Ir2BeAl (Fm-3m) by r2SCAN -> density 14.30 g/cm³, energy above competing phases 23 meV/atom, cohesive energy 6.24 eV/atom, states at Fermi level 0.21 per eV per atom
olivine-type LiNiAsO₄, neutral point defect V_O by r2SCAN -> change of the net moment by a vacancy 0.00 μB
Fe₃Pd (Fm-3m), (331) surface plane by r2SCAN -> work function 4.32 eV
TeO₃ (R-3c) by r2SCAN -> density 6.32 g/cm³, energy above competing phases -52 meV/atom, cohesive energy 3.63 eV/atom; vs experiment: density 5.1 g/cm³
YZrCo₆ (R3m), (0001) surface plane, another cut of the same face by r2SCAN -> surface energy 1.50 J/m²
Ta₇Nb (I4/mmm) by r2SCAN -> computed band gap 0.00 eV
BaLaCuS₃ (Pnma) by HSE06 -> computed least direct gap 1.92 eV
Cs2HfI6 (Fm-3m) by HSE06 -> computed band gap 3.12 eV
Ag₂CdSiTeSe₃ (P1) by r2SCAN+rVV10 -> volume 26.3 Å³ per atom
Li₂C₂O₂N₈·4H₂O (P-1) by r2SCAN+D4 -> magnetic moment 0.00 μB per atom
BaNb₇O₉ (P4/mmm), (001) surface plane by PET-MAD -> adsorption energy of whole H2O by a learned potential, which relaxed the structures -0.89 eV
perovskite BiInO₃ (Pna2₁) by HSE06 -> least vertical distance from the electrons' band to the next, near its edge, in HSE06, up to 5 eV 0.00 eV
TiGeO₄ (Cmmm) by r2SCAN -> electronic permittivity by r2SCAN 5.37
ZnGeAsP (Cc) by a search for surface states (r2SCAN+rVV10) (remark: may differ on a face or cut of like energy) -> computed semilocal surface band gap 0.45 eV
HfCuGeAs (P4/nmm) by r2SCAN -> volume 16.4 Å³ per atom
LiBeBO₃ (P-1) by HSE06 -> computed band gap 8.23 eV
La₂OSeF₂ (R-3m), neutral point defect V_La, at the La-rich extreme by r2SCAN -> formation energy 11.53 eV
Al2SbAs (P-4m2) by r2SCAN+rVV10 -> density 4.03 g/cm³, energy above competing phases 37 meV/atom, cohesive energy 3.72 eV/atom
LiHg₂GaS₄ (I-42m), (001) surface plane by r2SCAN+rVV10 -> ionization energy 6.11 eV
HoAu₄ (I4/m) by r2SCAN (remark: 4f moments left out) -> magnetic moment 0.00 μB per atom
Cu2Ga2Te3Se (C2), (11-1) surface by HSE06, as a correction to r2SCAN+rVV10 -> ionisation energy by HSE06 5.25 eV, electron affinity by HSE06 3.91 eV
CrW17Se36 (P-6m2) by HSE06+D3 -> formation energy -0.62 eV per atom
Ta₅Re₃ (P4/mmm) by r2SCAN+rVV10 -> bulk modulus 278 GPa
La₄Ru (I4₁/amd) by r2SCAN+rVV10 -> magnetic moment 0.00 μB per atom